Computed values

At the PBE+U level, LiAgFeO2 (space group C2/c) shows a net magnetic moment of 0.00 μB per atom.